Relaxed structures from a DFT study of an O vacancy near the interface of amorphous Al2O3 on monolayer MoS2

They can include metastable forms and reference structures, such as a clean host or a free molecule. Learned potentials proposed many of the starting structures, and made any amorphous part.

A periodic cell (Al120H16Mo32O187S64, charge +2), relaxed in HSE06+D3(BJ):
419
Lattice="12.6898 10.9897 0 -12.6898 10.9897 0 0 0 19.6064" pbc="T T T"
S 0.552 1.707 1.637
S -4.189 4.43 1.59
S -1.009 4.438 1.583
S 2.16 4.441 1.603
S -5.771 7.176 1.591
S -2.606 7.189 1.586
S 0.582 7.184 1.58
S 3.766 7.174 1.605
S 6.929 7.17 1.636
S -10.521 9.921 1.587
S -7.346 9.929 1.581
S -4.183 9.93 1.591
S -1.037 9.926 1.61
S 2.177 9.924 1.61
S 5.343 9.928 1.624
S 8.496 9.923 1.612
S -8.935 12.682 1.583
S -5.765 12.683 1.598
S -2.596 12.679 1.603
S 3.754 12.679 1.6
S 6.916 12.675 1.604
S 10.081 12.674 1.598
S -7.349 15.427 1.606
S -4.181 15.428 1.61
S -1.005 15.426 1.595
S 2.157 15.419 1.612
S 5.332 15.416 1.594
S -2.613 18.177 1.607
S 0.574 18.167 1.575
S 3.757 18.156 1.578
S -1.052 20.912 1.609
S 0.558 12.689 1.657
Mo -2.596 3.527 3.127
Mo 0.57 3.539 3.147
Mo 3.748 3.515 3.133
Mo -4.183 6.261 3.125
Mo -1.01 6.273 3.112
Mo 2.165 6.272 3.131
Mo -8.929 8.998 3.112
Mo -5.766 9.014 3.125
Mo -2.607 9.013 3.14
Mo 0.561 9.007 3.125
Mo 3.761 8.999 3.145
Mo -10.525 11.767 3.115
Mo -7.358 11.76 3.124
Mo -4.187 11.757 3.133
Mo -1.021 11.751 3.148
Mo 2.169 11.766 3.139
Mo 5.332 11.764 3.147
Mo 8.499 11.758 3.143
Mo 11.666 11.755 3.138
Mo -5.768 14.506 3.147
Mo -2.59 14.517 3.141
Mo 3.747 14.508 3.142
Mo 6.919 14.509 3.139
Mo 5.332 17.247 3.13
Mo -1.008 17.263 3.122
Mo 2.164 17.262 3.122
Mo 0.559 19.996 3.113
Mo 5.334 6.255 3.158
Mo 6.925 9.013 3.162
Mo 10.081 9.014 3.156
Mo 0.572 14.528 3.162
Mo -4.178 17.247 3.159
S -10.532 9.911 4.61
S 2.152 9.911 4.637
S 0.573 1.688 4.665
S -4.179 4.435 4.672
S 2.165 4.447 4.673
S -1.016 4.465 4.652
S -5.77 7.181 4.661
S -2.595 7.177 4.66
S 0.571 7.181 4.662
S 3.743 7.173 4.687
S 6.921 7.176 4.696
S -7.358 9.925 4.659
S -4.19 9.927 4.677
S -1.014 9.917 4.677
S 5.332 9.932 4.691
S 8.507 9.937 4.7
S -8.945 12.666 4.654
S -5.775 12.668 4.675
S -2.597 12.68 4.665
S 0.572 12.678 4.682
S 3.747 12.677 4.673
S 6.919 12.683 4.685
S 10.092 12.688 4.663
S -7.362 15.406 4.684
S -4.176 15.411 4.692
S 2.168 15.447 4.68
S 5.332 15.423 4.676
S -1.011 15.459 4.665
S -2.582 18.17 4.681
S 0.579 18.177 4.66
S 3.749 18.17 4.663
S -1.006 20.916 4.675
H -10.732 10.652 6.593
H 1.998 10.713 6.606
H -4.38 18.049 6.746
H -4.417 7.076 6.754
H -3.861 12.703 6.928
H 8.999 12.974 7.068
O -1.333 3.504 7.331
H -9.53 13.308 7.332
H 3.182 13.312 7.333
O -1.326 14.488 7.3
O 2.194 2.622 7.376
O 2.221 13.625 7.385
O -10.477 10.897 7.49
O 2.223 10.943 7.515
O -1.065 6.589 7.67
O -4.205 6.95 7.687
O -2.153 9.17 7.671
O -3.383 12.576 7.747
O -1.052 17.502 7.727
O -4.194 17.888 7.68
O -2.163 20.087 7.676
O -0.412 11.662 7.803
O -8.023 13.038 7.767
O 4.711 13.086 7.761
O -0.393 0.632 7.853
O 0.72 8.912 7.871
O 9.416 12.627 7.857
O -6.117 15.572 7.933
O 6.637 15.601 7.931
O 0.699 19.864 7.89
Al -1.618 12.984 8.024
O 3.803 4.799 8.087
Al -0.721 4.896 8.097
O 1.035 5.347 8.05
O 3.854 15.834 8.053
O 1.06 16.321 8.073
Al 1.283 1.309 8.249
Al -1.489 2.023 8.162
Al -2.482 7.568 8.159
Al -0.71 9.903 8.216
Al -0.682 15.803 8.178
Al -2.467 18.485 8.178
Al -0.738 20.848 8.236
Al 0.729 7.151 8.276
O 2.691 7.594 8.295
Al 1.25 12.347 8.263
Al 5.25 14.661 8.35
Al 0.716 18.107 8.311
O 2.688 18.571 8.316
O -8.185 9.914 8.417
O 4.53 9.931 8.436
Al -7.487 14.61 8.359
Al 2.233 15.085 8.428
Al 2.158 4.061 8.46
Al -10.244 9.366 8.479
Al 2.468 9.393 8.472
Al -5.616 17.079 8.521
Al -5.591 6.113 8.566
O -7.103 7.169 8.575
O 5.572 7.165 8.551
Al 3.919 6.432 8.724
Al -7.578 11.613 8.676
Al 5.139 11.646 8.657
Al 3.934 17.441 8.753
O -5.91 12.082 9.109
O 6.813 12.071 9.099
O 0.456 2.76 9.232
O 0.49 13.786 9.245
Al -7.222 8.755 9.357
Al 5.494 8.753 9.357
Al -4.172 12.404 9.355
Al 8.525 12.385 9.391
O -10.384 12.09 9.688
O 2.222 12.088 9.727
O -1.152 4.83 9.828
O -2.001 12.923 9.771
O -1.858 1.924 9.927
O -2.62 7.217 9.858
O -1.134 15.712 9.901
O -2.593 18.133 9.884
O 0.191 7.323 9.98
O -0.66 9.979 10.012
O 0.191 18.266 10.025
O -0.708 20.885 10.025
O 2.593 3.763 10.144
O -3.403 11.005 10.12
O 2.7 14.798 10.107
O -5.873 9.381 10.238
O 9.338 11.024 10.162
O -7.455 14.415 10.158
O 5.301 14.512 10.156
O -5.121 17.16 10.213
O -5.12 6.192 10.272
O 6.865 9.312 10.259
O -10.572 9.639 10.252
O 2.165 9.64 10.254
O 4.792 11.711 10.428
O 3.662 6.183 10.485
O -7.874 11.554 10.491
O 3.688 17.2 10.518
Al -0.924 3.272 10.643
O -4.707 13.549 10.606
Al 1.681 13.5 10.637
O 7.996 13.556 10.618
Al 1.591 2.394 10.662
Al -1.208 6.402 10.707
Al -1.63 11.291 10.744
Al -0.872 14.054 10.656
Al -1.188 17.295 10.736
Al 11.194 11.283 10.815
Al -6.523 12.933 10.809
Al 6.153 12.993 10.776
O -8.096 8.612 10.882
O 4.648 8.578 10.896
Al 0.539 8.851 10.878
Al -9.599 11.125 10.944
Al 3.148 11.173 10.923
Al 0.522 19.815 10.908
Al 3.956 4.469 11.057
Al -4.52 10.103 11.069
Al 8.213 10.084 11.059
Al 4.009 15.51 11.1
Al -3.786 18.093 11.237
Al -3.795 7.14 11.266
O 0.108 0.93 11.415
O -0.204 12.206 11.378
Al 3.356 7.602 11.564
Al 3.362 18.594 11.62
Al -5.872 5.599 11.739
Al -7.099 9.985 11.706
Al -5.901 16.577 11.656
O 0.465 3.251 11.836
O -3.574 8.828 11.78
O 9.142 8.791 11.787
Al 5.662 9.838 11.83
O 0.561 14.322 11.826
O -2.152 3.539 11.998
O 7.037 11.073 12.02
O -5.671 11.198 11.976
Al -3.848 14.084 12.004
Al 8.829 14.112 12.033
O -2.114 14.402 12.034
O -2.492 6.237 12.062
O 1.702 7.937 12.11
O 2.568 12.694 12.128
O -2.545 17.126 12.106
O 1.7 18.925 12.14
O 5.286 4.964 12.238
O -0.173 5.701 12.213
O -10.106 12.687 12.174
O -0.69 8.44 12.273
O 5.301 15.986 12.302
O -0.187 16.707 12.277
O -0.689 19.419 12.347
O -8.799 10.384 12.425
O 3.957 10.407 12.39
O -2.153 10.842 12.455
O 10.596 10.822 12.503
O 2.844 4.402 12.614
O 7.67 6.8 12.606
O -6.869 13.303 12.591
O 5.897 13.285 12.56
O -4.972 15.317 12.554
O 7.695 15.308 12.647
O 2.861 15.422 12.634
O -4.989 6.798 12.688
Al 0.736 1.559 12.917
Al 0.69 12.616 12.857
Al -1.777 4.95 13.042
Al -2.203 9.129 12.952
Al 10.471 9.104 12.956
Al -1.742 15.843 13.048
Al 0.95 4.453 13.068
Al 0.385 7.181 13.077
Al 1 15.474 13.098
Al 0.398 18.178 13.142
O 3.977 7.162 13.206
O -6.487 9.078 13.155
O -3.922 12.815 13.202
O 8.823 12.796 13.177
O 6.177 8.941 13.319
O 3.971 18.186 13.303
Al 7.084 12.24 13.52
Al 3.176 2.813 13.636
Al -5.652 12.251 13.552
Al 3.17 13.715 13.616
Al -6.682 14.845 13.605
O 1.376 11.061 13.684
Al 10.31 12.036 13.71
Al -2.392 12.073 13.657
Al 6.07 14.805 13.654
Al 3.127 10.84 13.822
O -11.265 11.081 13.829
Al -4.498 16.661 13.836
Al 3.314 5.669 13.91
Al -9.525 10.947 13.863
Al -4.603 5.734 14.041
Al 3.374 16.632 13.982
O -0.702 1.559 14.098
O 1.449 2.907 14.144
O 1.484 5.908 14.092
Al -7.808 8.476 14.118
O -0.712 12.562 14.08
O 1.454 13.878 14.137
O 1.52 16.917 14.138
Al 4.843 8.302 14.238
O -0.549 4.36 14.289
O -3.071 4.816 14.27
O -0.525 15.347 14.314
O -3.075 15.69 14.278
O -3.285 8.709 14.387
O 9.461 8.686 14.462
O 4.33 14.866 14.454
O 4.275 4.102 14.565
O -0.694 7.152 14.599
O 3.717 12.287 14.634
O -6.059 16.239 14.613
Al -5.225 9.168 14.687
O 6.999 10.905 14.697
O -8.909 12.411 14.654
O -0.674 18.164 14.701
Al 7.423 9.123 14.789
O -1.011 9.773 14.84
O -5.768 10.964 14.803
O 6.849 13.579 14.79
O -5.889 13.661 14.763
O 6.552 16.229 14.772
O 3.645 9.506 14.904
O -8.999 9.612 14.914
Al 0.238 10.971 15.021
O -0.963 20.793 15.027
Al -12.405 10.983 15.138
O -2.899 11.446 15.178
O 9.763 11.447 15.235
Al -0.099 2.855 15.365
O -6.686 8.29 15.446
Al -0.079 13.839 15.366
Al -0.032 5.651 15.607
O 3.545 6.263 15.604
O -4.252 6.611 15.628
O 5.948 8.107 15.629
O -4.188 17.579 15.582
Al -2.581 7.122 15.681
Al 0.031 16.644 15.669
Al -2.482 18.149 15.651
O 3.636 16.867 15.77
Al -0.231 8.416 15.903
Al -2.68 9.792 15.925
Al -2.785 4.361 15.981
Al 10.037 9.815 16.029
Al -2.822 15.33 16.007
Al -0.151 19.417 16.046
O 1.125 9.607 16.056
O -1.86 2.86 16.218
O 0.48 12.281 16.229
Al 4.42 15.332 16.208
Al -5.507 16.59 16.215
O 1.19 20.658 16.231
O 0.53 1.348 16.275
O -1.927 13.835 16.264
Al 4.226 4.803 16.395
O -1.718 5.682 16.371
O -4.45 9.616 16.372
O 8.179 9.674 16.434
Al 7.238 11.199 16.433
Al 4.113 12.408 16.381
Al -8.516 12.549 16.389
Al -5.482 13.577 16.43
O -1.743 16.651 16.379
O 0.706 4.157 16.45
Al -5.599 5.567 16.529
Al -9.763 9.605 16.489
Al 2.827 9.582 16.462
Al 7.078 13.847 16.525
O 0.675 15.119 16.472
O 0.778 7.011 16.599
Al -5.583 10.971 16.631
O 0.945 18.012 16.605
O -4.351 4.202 16.729
O -1.852 8.353 16.684
Al -2.722 12.33 16.669
Al 9.923 12.425 16.685
O -4.56 15.129 16.71
O 5.765 12.142 16.846
O 3.386 13.994 16.797
O -1.833 19.337 16.777
O 3.582 3.16 16.866
Al 2.441 6.752 16.926
O -6.85 12.471 16.912
O 5.909 15.085 17.012
O 5.645 5.759 17.095
Al -7.133 8.105 17.128
O -4.421 12.37 17.11
O 8.221 12.556 17.079
Al 2.636 17.635 17.066
Al 5.245 7.604 17.175
O 2.983 11.215 17.152
O -9.609 11.294 17.155
O -9.045 8.175 17.262
O 3.458 8.164 17.321
O -2.056 10.921 17.432
Al 2.03 3.814 17.526
O 10.565 11.01 17.501
O -6.377 6.686 17.613
O -6.766 9.84 17.631
Al 1.997 14.829 17.588
Al -11.275 11.804 17.674
Al 1.357 11.82 17.66
O 2.874 5.313 17.804
H -1.296 10.739 18.011
H 11.325 10.863 18.089
O 2.647 16.302 18.148
O 6.085 8.358 18.43
H -7.123 10.196 18.449
O 1.636 2.41 18.531
O 1.537 13.381 18.537
O 0.397 10.758 18.596
O -12.294 10.872 18.681
H 5.668 8.758 19.19
H 0.711 10.226 19.325
H 0.686 21.191 19.296
H 1.166 2.413 19.384
H 1.086 13.383 19.397

A periodic cell (Al120H16Mo32O187S64, charge +1, net moment 1 μB), relaxed in HSE06+D3(BJ):
419
Lattice="12.6898 10.9897 0 -12.6898 10.9897 0 0 0 19.6064" pbc="T T T"
S 0.443 1.757 1.623
S -4.299 4.481 1.57
S -1.117 4.484 1.571
S 2.042 4.479 1.597
S -5.884 7.224 1.577
S -2.718 7.235 1.571
S 0.466 7.227 1.561
S 3.643 7.218 1.571
S 6.804 7.226 1.579
S -10.626 9.969 1.579
S -7.46 9.973 1.569
S -4.297 9.973 1.575
S -1.152 9.973 1.589
S 2.062 9.97 1.587
S 5.227 9.974 1.573
S 8.389 9.976 1.573
S -9.048 12.729 1.572
S -5.882 12.726 1.574
S -2.711 12.723 1.579
S 0.441 12.738 1.634
S 3.639 12.728 1.573
S 6.806 12.727 1.571
S 9.976 12.727 1.575
S -7.471 15.467 1.577
S -4.298 15.47 1.572
S -1.117 15.47 1.568
S 2.041 15.465 1.593
S 5.218 15.467 1.572
S -2.72 18.226 1.568
S 0.465 18.215 1.552
S 3.644 18.205 1.564
S -1.156 20.966 1.581
Mo -2.709 3.575 3.11
Mo 0.457 3.584 3.143
Mo 3.635 3.563 3.12
Mo -4.297 6.309 3.109
Mo -1.123 6.319 3.098
Mo 2.051 6.317 3.11
Mo 5.219 6.304 3.118
Mo -9.04 9.043 3.102
Mo 3.65 9.046 3.11
Mo -5.879 9.06 3.113
Mo -2.719 9.061 3.123
Mo 0.448 9.053 3.103
Mo 6.811 9.062 3.114
Mo 9.97 9.063 3.119
Mo -10.637 11.815 3.104
Mo -7.469 11.806 3.108
Mo -4.302 11.805 3.111
Mo -1.134 11.799 3.127
Mo 2.055 11.815 3.113
Mo 5.221 11.808 3.109
Mo 8.387 11.807 3.109
Mo 11.555 11.803 3.12
Mo -5.883 14.555 3.116
Mo -2.707 14.566 3.11
Mo 0.456 14.574 3.142
Mo 3.635 14.554 3.118
Mo 6.805 14.556 3.112
Mo -4.296 17.299 3.109
Mo -1.123 17.308 3.092
Mo 2.05 17.307 3.104
Mo 5.22 17.293 3.114
Mo 0.445 20.043 3.092
S -1.134 4.513 4.642
S -5.882 7.225 4.649
S -2.707 7.225 4.644
S 0.461 7.229 4.644
S 6.81 7.227 4.65
S -10.649 9.956 4.594
S -7.469 9.973 4.647
S 2.044 9.959 4.609
S -9.053 12.714 4.641
S -2.715 12.733 4.639
S 3.641 12.719 4.644
S 9.973 12.732 4.641
S -1.133 15.507 4.641
S -2.704 18.216 4.641
S 0.459 18.221 4.636
S 3.635 18.212 4.649
S -1.124 20.959 4.65
S 0.46 1.732 4.657
S -4.296 4.479 4.652
S 2.055 4.496 4.664
S 3.637 7.222 4.655
S -4.302 9.978 4.66
S -1.125 9.967 4.658
S 5.224 9.977 4.65
S 8.39 9.981 4.659
S -5.886 12.721 4.652
S 0.462 12.724 4.661
S 6.805 12.724 4.651
S -7.469 15.464 4.657
S -4.293 15.47 4.653
S 2.054 15.489 4.661
S 5.221 15.465 4.655
H -10.702 10.601 6.592
H 1.97 10.673 6.618
H -4.363 6.999 6.784
H -4.349 17.987 6.766
H -3.821 12.65 6.947
H 9.075 13.005 7.087
O -1.297 3.489 7.33
H -9.484 13.283 7.33
H 3.206 13.28 7.348
O -1.284 14.456 7.295
O 2.24 2.593 7.37
O 2.248 13.604 7.389
O -10.427 10.856 7.481
O 2.235 10.914 7.514
O -1.037 6.563 7.691
O -4.166 6.895 7.722
O -2.13 9.137 7.695
O -1.025 17.475 7.729
O -4.17 17.854 7.704
O -2.124 20.056 7.673
O -0.349 0.603 7.85
O -0.383 11.63 7.82
O -3.342 12.547 7.768
O -7.972 13.006 7.779
O 4.729 13.032 7.8
O 0.743 8.882 7.877
O 9.47 12.627 7.873
O 0.74 19.833 7.887
Al -1.577 12.961 8.042
O -6.08 15.543 7.981
O 6.673 15.547 8.01
O 3.832 4.769 8.104
Al -0.687 4.872 8.114
O 1.068 5.322 8.064
O 3.903 15.795 8.076
O 1.093 16.294 8.068
Al 1.334 1.272 8.237
Al -1.419 2.015 8.185
Al -2.451 7.537 8.195
Al -0.686 9.872 8.239
Al -0.65 15.776 8.177
Al -2.437 18.46 8.191
Al -0.7 20.819 8.235
Al 0.759 7.125 8.297
O 2.717 7.567 8.32
Al 1.282 12.323 8.272
Al 0.749 18.079 8.315
O 2.732 18.537 8.325
O -8.126 9.884 8.424
O 4.541 9.9 8.424
Al -7.456 14.58 8.388
Al 5.284 14.597 8.407
Al 2.274 15.065 8.431
Al 2.183 4.026 8.47
Al -10.2 9.333 8.485
Al 2.49 9.369 8.48
Al -5.553 6.071 8.618
O -7.058 7.133 8.594
O 5.596 7.127 8.568
Al -5.586 17.053 8.568
Al -7.521 11.583 8.693
Al 5.175 11.598 8.693
Al 3.941 6.399 8.751
Al 3.98 17.407 8.773
O -5.856 12.069 9.141
O 6.841 12.068 9.134
O 0.486 2.729 9.206
O 0.506 13.746 9.253
Al -7.173 8.723 9.373
Al 5.498 8.72 9.353
Al -4.11 12.401 9.397
Al 8.565 12.388 9.403
O -10.344 12.06 9.678
O 2.295 12.094 9.718
O -1.118 4.807 9.846
O -1.988 12.906 9.785
O -1.817 1.91 9.943
O -2.582 7.192 9.894
O -1.103 15.691 9.898
O -2.569 18.114 9.894
O 0.223 7.298 9.999
O -0.64 9.946 10.033
O 0.224 18.242 10.022
O -0.672 20.863 10.021
O 2.711 14.792 10.117
O 2.614 3.729 10.153
O 6.858 9.354 10.217
O -10.537 9.616 10.249
O 2.151 9.646 10.25
O -3.368 10.982 10.156
O 9.368 11.009 10.152
O -7.438 14.375 10.182
O 5.299 14.401 10.204
O -5.082 6.179 10.322
O -5.821 9.338 10.255
O -5.1 17.161 10.268
O 3.696 6.148 10.511
O -7.832 11.516 10.502
O 4.854 11.545 10.493
O 3.734 17.162 10.533
Al 1.703 13.483 10.643
O -4.67 13.557 10.635
O 8.044 13.554 10.639
Al 1.603 2.352 10.654
Al -0.908 3.26 10.678
Al -1.166 6.375 10.742
Al -0.858 14.038 10.67
Al -1.158 17.273 10.742
Al -1.604 11.257 10.772
Al 11.229 11.263 10.81
Al -6.479 12.905 10.821
O -8.057 8.577 10.89
O 4.636 8.564 10.88
Al 0.567 8.822 10.902
Al -9.562 11.103 10.949
Al 3.131 11.132 10.939
Al 6.23 12.918 10.851
Al 0.563 19.79 10.906
Al 8.218 10.085 11.045
Al 3.978 4.435 11.082
Al -4.478 10.065 11.1
Al 4.045 15.466 11.12
Al -3.745 7.12 11.316
Al -3.752 18.078 11.275
O 0.155 0.911 11.397
O -0.18 12.186 11.381
Al 3.407 7.55 11.61
Al 3.409 18.555 11.636
Al -7.064 9.948 11.731
Al 5.631 9.958 11.716
Al -5.87 16.585 11.72
O 0.495 3.228 11.834
Al -5.827 5.595 11.795
O -3.52 8.805 11.829
O 9.148 8.791 11.774
O 0.58 14.301 11.83
O -2.121 3.519 12.029
O -5.629 11.148 11.998
O 7.068 11.157 11.973
O -2.1 14.408 12.038
O -2.443 6.207 12.096
O 1.75 7.91 12.121
O -10.074 12.647 12.148
O 2.584 12.669 12.13
Al -3.833 14.087 12.052
Al 8.859 14.096 12.07
O -2.493 17.125 12.102
O 1.742 18.897 12.139
O -0.122 5.679 12.234
O 5.319 4.951 12.256
O -0.641 8.411 12.307
O 5.341 15.962 12.31
O -0.149 16.687 12.275
O -0.648 19.402 12.331
O -8.775 10.346 12.43
O 3.911 10.357 12.405
O -2.103 10.811 12.486
O 10.635 10.812 12.49
O 2.866 4.384 12.621
O -6.809 13.253 12.588
O 5.899 13.265 12.611
O -4.985 15.298 12.644
O 2.893 15.387 12.642
O -4.962 4.3 12.685
O -4.931 6.778 12.746
O 7.716 6.77 12.69
Al 0.758 1.529 12.919
Al 0.701 12.607 12.868
Al -2.18 20.081 12.93
Al -2.144 9.106 13.02
Al 0.997 4.421 13.082
Al -1.733 4.924 13.086
Al 0.444 7.151 13.108
Al 1.018 15.452 13.105
Al -1.731 15.841 13.067
Al 0.435 18.156 13.138
O -6.466 9.031 13.173
O 6.22 9.025 13.153
O -3.884 12.782 13.201
O 8.846 12.774 13.2
O 4.01 7.134 13.288
O 4.007 18.141 13.318
Al -5.606 12.213 13.572
Al 7.104 12.232 13.595
Al -9.49 13.704 13.594
Al 3.19 13.709 13.619
Al -6.618 14.785 13.601
O 1.368 11.049 13.686
Al -2.369 12.043 13.678
Al 10.342 12.018 13.712
Al 6.101 14.793 13.687
Al 3.111 10.843 13.831
O -11.251 11.032 13.81
Al -9.516 10.856 13.879
Al 3.361 5.61 13.973
Al -4.541 16.644 13.979
Al 3.398 16.598 14.007
O -0.672 1.539 14.093
O 1.487 2.859 14.127
Al -4.556 5.707 14.102
O 1.547 5.884 14.116
Al -7.767 8.417 14.149
Al 4.909 8.415 14.116
O -0.7 12.553 14.088
O 1.47 13.864 14.139
O 1.553 16.888 14.142
O -0.495 4.337 14.302
O -3.027 4.785 14.309
O -0.505 15.333 14.315
O -3.067 15.672 14.285
O 4.363 3.898 14.419
O -3.252 8.669 14.442
O 9.513 8.655 14.406
O 4.35 14.862 14.474
O -0.63 7.123 14.638
O 3.711 12.284 14.639
Al -5.19 9.147 14.725
Al 7.499 9.149 14.704
O -8.92 12.322 14.661
O -0.632 18.143 14.686
O -0.982 9.738 14.849
O -5.746 10.922 14.8
O 6.96 10.894 14.769
O -5.815 13.624 14.767
O 6.886 13.586 14.809
O -6.122 16.215 14.798
O 6.582 16.222 14.805
O -8.983 9.536 14.935
O 3.664 9.513 14.885
Al 0.245 10.958 15.034
O -0.932 20.767 15.01
Al -12.379 10.955 15.137
O -2.883 11.415 15.192
O 9.79 11.412 15.214
Al -0.075 2.83 15.384
O 6.039 8.207 15.445
Al -0.085 13.824 15.38
O -6.64 8.246 15.472
Al 0.07 5.632 15.644
O -4.141 17.564 15.573
Al -2.449 18.136 15.623
O -4.183 6.543 15.708
Al -2.517 7.083 15.743
Al 0.051 16.626 15.672
O 3.655 5.871 15.765
O 3.655 16.849 15.797
Al -0.147 8.379 15.933
Al -2.758 4.327 16.031
Al -2.652 9.771 15.972
Al 10.068 9.791 16.012
Al -2.808 15.325 16.025
Al -0.123 19.392 16.033
Al 4.593 4.411 16.136
O 1.156 9.627 16.088
O -1.863 2.803 16.232
O 0.496 12.27 16.23
Al 4.446 15.317 16.233
O 1.213 20.62 16.222
O 0.556 1.316 16.267
O -1.912 13.817 16.26
O 0.746 4.119 16.449
O -1.648 5.64 16.405
O -4.43 9.628 16.407
O 8.261 9.592 16.37
Al 4.093 12.418 16.384
Al -8.552 12.49 16.4
O -1.708 16.641 16.368
Al -5.454 16.685 16.418
Al 2.87 9.538 16.452
Al -9.749 9.561 16.516
Al -5.578 13.686 16.488
O 0.679 15.101 16.48
Al -5.567 5.489 16.581
O 0.973 7.014 16.557
Al -5.583 11.001 16.626
Al 7.088 10.987 16.606
Al 7.039 13.722 16.569
O 0.969 17.988 16.609
O -1.779 8.336 16.722
Al -2.77 12.34 16.668
Al 9.866 12.373 16.678
O 3.531 3.124 16.828
O -4.331 4.106 16.769
O 3.376 13.998 16.801
O -4.485 15.169 16.768
O -1.796 19.311 16.759
O 5.745 12.264 16.853
O -6.884 12.405 16.892
O 5.929 15.058 17.038
Al 2.632 6.625 17.06
Al 5.519 8.034 17.114
O -4.466 12.428 17.097
O 8.169 12.403 17.122
Al 2.653 17.612 17.09
Al -7.09 8.071 17.156
O -9.615 11.244 17.19
O 3.008 11.185 17.165
O -9.019 8.142 17.298
O 3.634 8.145 17.254
O 6.181 6.495 17.518
O -2.084 10.937 17.455
O 10.569 10.977 17.492
Al 2.066 3.873 17.576
O -6.339 6.647 17.643
O -6.742 9.81 17.643
Al 1.994 14.813 17.6
O 5.978 9.701 17.663
Al -11.269 11.815 17.689
Al 1.369 11.782 17.653
H -1.315 10.779 18.03
H 11.347 10.856 18.06
O 2.619 5.357 18.204
O 2.638 16.283 18.178
H 5.517 10.112 18.398
H -7.156 10.191 18.421
O 1.652 2.409 18.534
O 1.549 13.349 18.537
O 0.37 10.777 18.616
O -12.303 10.871 18.675
H 0.679 10.159 19.275
H 0.675 21.166 19.262
H 1.15 2.44 19.364
H 1.045 13.352 19.368
